Simulation summary

hexagonal K6Na3GaP4 (P63/mmc, No. 194); r2SCAN+rVV10; occupied P 3p band center relative to the valence band maximum: -0.89 eV
monoclinic BaWF7 (P21/c, No. 14); r2SCAN+U shifted to the HSE06 gap; static index of refraction (electronic only): 1.61; optical permittivity ε_opt: 2.60; optical constant n at 589 nm: 1.64; birefringence in the long-wavelength limit: 0.022; Δn at 589 nm: 0.024; direct absorption onset at α = 1 μm⁻¹: 3.78 eV
orthorhombic GdAuZn2 (Cmcm, No. 63); r2SCAN meta-GGA; Gd 5d orbital occupancy per atom: 2.7; Gd 5d-band center vs. E_F (occupied states): -2.37 eV; Gd 4f orbital occupancy per atom: 7.1; Gd 4f-band center vs. E_F (occupied states): -5.51 eV; Au 5d orbital occupancy per atom: 9.6; Au 5d-band center vs. E_F (occupied states): -5.04 eV
beta-ReCl4 (P2/c); r2SCAN+rVV10; zz component of the Re electric-field-gradient tensor in its principal axis system: 14.0 ×10²¹ V/m²; η of the EFG at Re: 0.44; magnitude of C_Q(Re): 658 MHz; highest ν_NQR(Re): 191 MHz
orthorhombic CuPu3S6 (Cmc21, No. 36); r2SCAN meta-GGA; density of states at the Fermi level: 0.84 per eV per atom
PdS2O6F2 (P-3); r2SCAN+rVV10; m_n* parallel to the (001) plane: 27 mₑ
Zr2As2SeS (Imm2); r2SCAN meta-GGA; spectral reflectance R(λ) at 450 nm: 41 %; spectral reflectance R(λ) at 550 nm: 45 %; spectral reflectance R(λ) at 633 nm: 46 %; spectral reflectance R(λ) at 650 nm: 46 %
hexagonal Ni6CuSb (P-6m2, No. 187); r2SCAN meta-GGA; Sb 5p orbital occupancy per atom: 3.6; Sb 5p-band center vs. E_F (occupied states): -5.50 eV
cubic Na6InBr8 (Fm-3m, No. 225); r2SCAN+rVV10; net magnetization: 0.00 μ_B/atom
tetragonal Li2Mg2Rh2InGa (P-4m2, No. 115); r2SCAN meta-GGA; worst-axis resistivity scaling figure of merit ρ_0 × λ: 9.87 ×10⁻¹⁶ Ω m²
ZrRh3In2 (Cmmm); r2SCAN meta-GGA; N_4d(E_F) of Zr in states/(eV·Zr atom): 0.39; N_4d(E_F) of Rh in states/(eV·Rh atom): 0.58; N_5s(E_F) of In in states/(eV·In atom): 0.035; N_5p(E_F) of In in states/(eV·In atom): 0.26
SrMgZn2Ge2 (P-3m1); r2SCAN meta-GGA; N_4d(E_F) of Sr in states/(eV·Sr atom): 0.15; N_3d(E_F) of Zn in states/(eV·Zn atom): 0.007; N_4s(E_F) of Ge in states/(eV·Ge atom): 0.020; N_4p(E_F) of Ge in states/(eV·Ge atom): 0.13
Mg4IrGa (I4/mcm); r2SCAN meta-GGA; imaginary part of the interband dielectric function at 3 eV: 10; imaginary part of the interband dielectric function at 5 eV: 4.3
orthorhombic Ba3TiP3 (Cmce, No. 64); r2SCAN+rVV10; average Bader volume per Ba atom: 29.7 Å³; average Bader volume per Ti atom: 11.3 Å³; average Bader volume per P atom: 37.9 Å³
C28H20CoN8O12 (C2); r2SCAN+rVV10; N 2p orbital occupancy per atom: 2.6; occupied N 2p band center relative to the valence band maximum: -7.28 eV; H 1s orbital occupancy per atom: 0.7; occupied H 1s band center relative to the valence band maximum: -7.16 eV
tetragonal Ti4Rh3Zn (P4/mmm, No. 123); r2SCAN meta-GGA; imaginary part of the interband dielectric function at 0.5 eV: 57; imaginary part of the interband dielectric function at 0.75 eV: 49; imaginary part of the interband dielectric function at 1 eV: 36; imaginary part of the interband dielectric function at 1.25 eV: 33; imaginary part of the interband dielectric function at 1.5 eV: 29; imaginary part of the interband dielectric function at 2 eV: 19